1T-hafnium disulfide, substitutional Ir impurity at the Hf site (Ir_Hf); HSE (remark: spin-orbit coupling matters here, and is left out; less sure for a partly filled d or f shell); acceptor level (−/0) above Ev 0.18 eV; acceptor level (−/0) below Ec 1.68 eV
beta-Ga2O3 (space group C2/m), Li on Ga's site next to Zr on Ga's site, in its lowest form at each charge; r²SCAN (remark: its two charges lie on unlike sites or axes; not checked against measurements); acceptor level (−/0) above Ev 0.48 eV; linear pressure coefficient of ε(0/-1) − E_VBM 17 meV/GPa; pressure coefficient of the depth of the (0/-1) charge transition level below the conduction band edge 28 meV/GPa
bixbyite yttria, substitutional N impurity at the O site (N_O), spin-polarized, total moment 1 μB at charge state 0 and 0 μB at charge state -1; HSE; acceptor level (−/0) above Ev 2.44 eV; acceptor level (−/0) below Ec 3.22 eV
rhombohedral Bi3SbTe6 (space group R-3m), substitutional As impurity at the Te site (As_Te), at the 6c lattice site of an ordered alloy, surrounded by 3 bismuth atoms averaging 3.07 Å from the site; r2SCAN+rVV10 with HSE06 band edges + a hydrogenic model with r2SCAN's band mass (remark: spin-orbit coupling matters here, and is left out; this method missed its lab check); acceptor level (−/0) above Ev 0.00 eV; acceptor level (−/0) below Ec 0.70 eV
normal spinel magnesium aluminate, Ar in an interstitial position (Ar_i); HSE (remark: a lower state may be missing; the carriers may be the host's own; a charge may not be stable; the host's gap may be too narrow; this method missed its lab check); double donor level (+/2+) above Ev 2.68 eV; double donor level (+/2+) below Ec 4.50 eV
monoclinic zirconium dioxide, substitutional Mo impurity at the Zr site (Mo_Zr), lowest-energy configuration for each charge state; r²SCAN (remark: not checked against measurements); donor level (0/+) above Ev 2.11 eV; linear pressure coefficient of ε(+1/0) − E_VBM 12 meV/GPa; pressure coefficient of the depth of the (+1/0) charge transition level below the conduction band edge -11 meV/GPa
cubic InAl3P4 (space group P-43m), substitutional C impurity at the In site (C_In), chemically ordered alloy; DD-RSH-CAM (remark: a charge may not be stable; this method missed its lab check); donor level (0/+) above Ev 1.79 eV; donor level (0/+) below Ec 0.76 eV; acceptor level (−/0) above Ev 1.87 eV; acceptor level (−/0) below Ec 0.68 eV
interstitially incorporated Zn in amorphous HfO2, averaged over the lowest-energy site in each cell; PBEsol on r2SCAN geometries (remark: not checked against measurements; a learned potential made the glass; charge or spin leaves the guest in some cells; a charge between them is left out, as it didn't stay on the guest); transition level (0/2+) above Ev 2.86 eV
monoclinic ScAl7N8 (space group Cm), Ar in an interstitial position (Ar_i), chemically ordered alloy; DD-RSH-CAM (remark: the carriers may be the host's own; a lower state may be missing; the guest may have taken a host atom's site; a charge may not be stable; not converged with the cell's size; this method missed its lab check); double donor level (+/2+) above Ev 2.36 eV; double donor level (+/2+) below Ec 3.65 eV
rutile (titanium dioxide), substitutional Au impurity at the Ti site (Au_Ti); HSE (remark: spin-orbit coupling matters here, and is left out; less sure for a partly filled d or f shell; a charge may not be stable; the host's gap is unsure); double acceptor level (2−/−) above Ev 2.31 eV; double acceptor level (2−/−) below Ec 1.11 eV; triple acceptor level (3−/2−) above Ev 2.55 eV; triple acceptor level (3−/2−) below Ec 0.87 eV
one extra Y atom in carbon-doped silicon oxide (SiCOH) with a 1:3 methyl-to-Si ratio, averaged over the lowest-energy site in each cell; r²SCAN (remark: not checked against measurements; the glass is a bond-switching model); double donor level (+/2+) above Ev 1.78 eV; donor level (0/+) above Ev 4.60 eV
HZO (space group P-1), substitutional Rh impurity at the Zr site (Rh_Zr), chemically ordered alloy; DD-RSH-CAM (remark: less sure for a partly filled d or f shell; the carriers may be the host's own; a charge may not be stable); transition level (5−/3−) above Ev 6.20 eV; transition level (5−/3−) below Ec 0.33 eV
interstitially incorporated Ni in amorphous La2Hf2O7, averaged over the lowest-energy site in each cell; r2SCAN+rVV10 on r2SCAN geometries (remark: not checked against measurements; a learned potential made the glass); triple donor level (2+/3+) above Ev 0.61 eV; double donor level (+/2+) above Ev 1.90 eV; donor level (0/+) above Ev 2.66 eV; acceptor level (−/0) above Ev 3.61 eV
wurtzite GaN (space group P63mc), Cd on Ga's site next to Zn on Ga's site, in its lowest form at each charge; DD-r2SCAN (remark: the pair may not be bound; its two charges lie on unlike sites or axes; not checked against measurements); double acceptor level (2−/−) above Ev 1.56 eV; linear pressure coefficient of ε(-1/-2) − E_VBM 6 meV/GPa; pressure coefficient of the depth of the (-1/-2) charge transition level below the conduction band edge 32 meV/GPa
C-type Dy2O3, Cu dopant on a Dy site, 8a site, CN = 6 (O), d_avg = 2.28 Å; HSE (remark: less sure for a partly filled d or f shell; the host's gap may be too narrow; this method missed its lab check); acceptor level (−/0) above Ev 1.72 eV; acceptor level (−/0) below Ec 3.75 eV; double acceptor level (2−/−) above Ev 3.60 eV; double acceptor level (2−/−) below Ec 1.87 eV
alpha-Si3N4 (space group P31c), Er on Si's site, on the 6c site with 4 N neighbours at a mean 1.74 Å; r2SCAN with HSE06 band edges (remark: a charge may not be stable; the host's gap may be too narrow; the carriers may be the host's own; this method missed its lab check; 4f levels left out); acceptor level (−/0) above Ev 1.51 eV; acceptor level (−/0) below Ec 4.62 eV
tetragonal zirconium silicate (space group I4_1/amd), pair made of a substitutional F impurity at the O site and an O vacancy (F_O–V_O), lowest-energy configuration for each charge state; DD-r2SCAN (remark: not checked against measurements); transition level (+/3+) above Ev 3.96 eV; linear pressure coefficient of ε(+3/+1) − E_VBM -24 meV/GPa; pressure coefficient of the depth of the (+3/+1) charge transition level below the conduction band edge 51 meV/GPa
4H-silicon carbide, pair made of a substitutional Al impurity at the Si site and F in an interstitial position (Al_Si–F_i), h configuration on the Si sublattice, M(q = 0) = 0 μ_B, M(q = -1) = 1 μ_B, with the q = 0 state metastable; DD-r2SCAN (remark: one charge is never the lowest (negative U)); acceptor level (−/0) above Ev 1.92 eV; acceptor level (−/0) below Ec 1.59 eV
rhombohedral BTO, substitutional Fe impurity at the Ti site (Fe_Ti); r2SCAN with HSE06 band edges (remark: not converged with the cell's size; less sure for a partly filled d or f shell; a charge may not be stable; the host's gap is unsure; this method missed its lab check); triple donor level (2+/3+) above Ev 0.58 eV; triple donor level (2+/3+) below Ec 3.38 eV
α-tellurium dioxide, substitutional Pt impurity at the Te site (Pt_Te); DD-RSH-CAM (remark: not converged with the cell's size; spin-orbit coupling matters here, and is left out; less sure for a partly filled d or f shell; the carriers may be the host's own; a charge may not be stable; the host's gap may be too wide); transition level (4−/2−) above Ev 3.74 eV; transition level (4−/2−) below Ec 1.23 eV
cubic scandia, K in an interstitial position (K_i); r2SCAN with HSE06 band edges (remark: the carriers may be the host's own; a lower state may be missing; the host's gap may be too narrow; the carriers probably lie mostly on the host's atoms); donor level (0/+) above Ev 4.71 eV; donor level (0/+) below Ec 0.99 eV
diamond cubic Si (space group Fd-3m), C on Si's site next to S on Si's site, net spin 1 μB at charge +1 and 0 μB at charge 0; DD-r2SCAN; donor level (0/+) above Ev 0.43 eV; donor level (0/+) below Ec 0.72 eV
monoclinic hafnia, pair made of a substitutional N impurity at the O site and a substitutional Y impurity at the Hf site (N_O–Y_Hf), lowest-energy configuration for each charge state; HSE (remark: not checked against measurements); transition level (3+/4+) above Ev 0.70 eV; linear pressure coefficient of ε(+4/+3) − E_VBM -27 meV/GPa; pressure coefficient of the depth of the (+4/+3) charge transition level below the conduction band edge 27 meV/GPa
interstitially incorporated Sn in amorphous Zr2Al2O7, averaged over the lowest-energy site in each cell; r2SCAN+rVV10 on r2SCAN geometries (remark: not checked against measurements; a learned potential made the glass); transition level (2+/4+) above Ev 1.91 eV